crystal	symmetry	system	functional	remark	energy relative to the ferromagnetic start [meV per Fe atom]
Al1 Fe6 Ge1	P-6m2, #187	spins antiparallel between neighbouring (0001) planes	optB88-vdW	doubtful: it includes the strain energy of another functional's geometry	141.5